Calculated properties

[DFT-PBE] TiCrSe2 in P-3m1: volume = 18.1 Å³/atom